Calculated properties

Compound, Symmetry, System, Functional, IP [eV]
orthorhombic MgHg2S3 (010), Imm2, 12.3 Å thin film, HISS, 6.98
CsScMnBr6, P312, "(11-20) surface, 10.2 Å film", r²SCAN, 6.14
Mg2SeTe, R-3m, "(11-20) surface, 10.0 Å film", sX-LDA, 5.16
Cd4HgS2Se3, R3m, "(11-20) surface, 6.4 Å film", BLYP, 5.40
monoclinic Cs5H4Br (100), C2/m, 13.2 Å thin film, HSEsol, 3.60
YInI6, C2, "sheet, 1 layer", r²SCAN, 6.81
BaCdBiF, -, "film with its surfaces parallel to the (100) planes, roughly 9 angstroms thick, using the ordered phase's crystallographic axes, outermost bismuth atoms replaced by antimony", PBEsol, 2.97
SiTe2, -, "neutral point defect V(Si) in a sheet, 24-atom host supercell", HSE12, 5.63
trigonal LaLuO3 (11-20), P3m1, 5.6 Å thin film, AM05, 3.70
tetragonal BaIn2Te4 (100), I422, 12.7 Å thin film, HSE06, 5.96
InGa3P3As, R3m, "(11-20) surface, 5.9 Å film", PBEsol, 5.28
FrPbBi, Imm2, "(100) surface, 10.3 Å film", HSE06, 3.44
tetragonal In2AlAsSb2 (100), I-4m2, 4.4 Å thin film, r²SCAN, 5.09
tetragonal Hg2SSe (110), I-42d, 8.5 Å thin film, TASK, 5.64
ZrTeS4, -, "neutral Te-on-Zr antisite in a sheet, 36-atom cell", HISS, 6.71
hexagonal Rb2KAs (11-20), P6_3/mmc, 14.6 Å thin film, HSE06, 2.61